compound  space group  system  method  remark  result
Zn7Mn9S16  P-4  -  r2SCAN  -  calculated energy gap 2.4 eV
B4 Mo1 Os1  Pmma, no. 51  (011)-oriented surface  r2SCAN  -  WF 4.7 eV
Hf2(CN2)F6  Cmmm  -  r2SCANh  -  calculated energy gap 4.5 eV
beryllium selenide  P6₃mc, no. 186  -  r2SCAN  -  r2SCAN phonon thermal conductivity in the a direction at room temperature from Boltzmann transport theory 79.91 W m⁻¹ K⁻¹; κL along b at room temperature (r2SCAN, phonon BTE) 79.91 W m⁻¹ K⁻¹; lattice thermal conductivity κL in the c direction at room temperature from the phonon BTE with the r2SCAN functional 63.67 W m⁻¹ K⁻¹; phonon mean free path at which the normalized cumulative κL reaches 0.5 (BTE with r2SCAN, T = 300 K) 117.5 nm; r2SCAN-BTE orientationally averaged lattice thermal conductivity at room temperature in the isotopically pure limit 167.44 W m⁻¹ K⁻¹; four-phonon contribution to the total scattering rate of heat-carrying phonons at room temperature (BTE, r2SCAN) 7.1 %
Y2IrO6  P21/c  -  HSE06  -  calculated direct gap Eg^dir 1.86 eV; calculated SOC-corrected band gap 1.74 eV
Ge1 Mn1 O6 Sn1  P312, no. 149  temperature: 300  r2SCAN+U  -  Γ_4ph/Γ_total of heat-carrying phonons at room temperature (r2SCAN+U, BTE) 2.1 %; Λ50 (r2SCAN+U phonon BTE, 300 K) 128.8 nm
Mg8Ni3Mn2O13  P1  temperature: 300  HSE06  without scattering by spins  phonon thermal conductivity in the direction of highest conductivity at room temperature from HSE06 Boltzmann transport calculations 13.40 W m⁻¹ K⁻¹; orientation-averaged phonon thermal conductivity at room temperature excluding phonon-isotope scattering (BTE with the HSE06 hybrid functional) 12.43 W m⁻¹ K⁻¹; aa component of the lattice thermal conductivity tensor at room temperature (phonon Boltzmann equation, DFT-HSE06) 11.69 W m⁻¹ K⁻¹; lattice thermal conductivity along the b axis at room temperature from the Boltzmann transport equation with HSE06 13.31 W m⁻¹ K⁻¹; κL along c at room temperature (HSE06, phonon BTE) 11.95 W m⁻¹ K⁻¹
Cl1 Na4 O12 V3 Zn3  P4̄3n, no. 218  -  G0W0@r2SCAN, before the exciton  -  calculated G₀W₀ quasiparticle gap (excitonic effects neglected) 6.19 eV
Hf1 Si1 Ta1  Fmmm, no. 69  -  r2SCAN, from the Fermi surface  -  ⟨ωp⟩ 4.00 eV
C3 Mo1 Nb1 Sc1  P3m1, no. 156  -  PBEsol  -  magnetization M 0.0 μB/atom
Al4SbAs3  P-43m  -  r2SCAN+rVV10  -  shear elastic modulus 41 GPa; elastic modulus (E) 102 GPa
Pd9 Sb9 Ti7  C2, no. 5  -  r2SCAN  -  bulk elastic modulus 118 GPa
Al3 B1 Be2 S8  C2, no. 5  -  r2SCAN  -  formation energy -1.1 eV/atom
K2LiSi4As5Te2  Cmc21  -  a fit to the RPA's screening (on r2SCAN's bands)  -  screening parameter μ 1.14 Å⁻¹
K2 Na1 S3 Sb1 Se1  P2₁, no. 4  -  r2SCAN+rVV10  -  hydrostatic piezoelectric charge coefficient 1.0 pC/N; lowest eigenvalue of the piezoelectric strain tensor d_3jk (field along polar axis 3) -13.2 pC/N; maximum shear piezoelectric coefficient 52.6 pC/N; largest squared coupling factor of the thickness-shear mode 19.3 %
Ta9IrSb2  P-4m2  -  r2SCAN, intrinsic part, bands filled at 300 K  -  r²SCAN intrinsic SHC for a spin current polarized along its flow direction 37 ħ/e S/cm; spin Hall conductivity (r2SCAN) -935 ħ/e S/cm